Simulation summary

r²SCAN predicts that Y2NS (space group P6_3/mmc, No. 194) has a volume-specific absorption cross-section σ_abs/V of a small sphere in H₂O (400–700 nm) of 21 μm²/μm³ and a volume-specific absorption cross-section σ_abs/V of a small sphere in H₂O (700–1350 nm) of 14 μm²/μm³.